1. amorphous InGaZnO4, In atom (with a share of the trapped electrons; neighbours O at 2.15, 2.20 and 2.22 Å; nearest metal In at 2.85 Å; 2.95 Å from the defect) at interstitial H (charge -1; as a hydroxyl; nearest metals Ga at 2.7 Å, In at 2.8 Å, In at 2.8 Å, Zn at 2.9 Å and In at 2.9 Å): HSE06 on r2SCAN geometries (remark: such values missed their lab check, which had only other elements; a learned potential made the glass; it may ionize in a larger cell; metals trap two of the electrons, and in HSE06 such forms are almost never as stable as charge +1) C_Q (e²qQ/h) of ¹¹⁵In -305 MHz, electric field gradient asymmetry parameter 0.59